Calculated properties

RbFeCl₄ (space group I4̄2m) by r2SCAN+rVV10 -> formation energy -1.60 eV per atom
RbAuCl$_{4}$ (rubidium tetrachloroaurate) (space group C2/c, no. 15) by DFT (PBE) -> density 3.58 g/cm³, energy above competing phases -86 meV/atom, cohesive energy 2.58 eV/atom; vs experimental value: density 4.02 g/cm³ (pycnometry)
Mn$_{2}$FeCl$_{6}$ (space group P4$_{2}$/mnm, no. 136) by r2SCAN+U+rVV10 -> density 3.19 g/cm³, energy above competing phases 14 meV/atom
Nb$_{3}$CN$_{2}$ (space group P$\bar{3}$m1, no. 164) by DFT (PBE) -> bulk modulus 299 GPa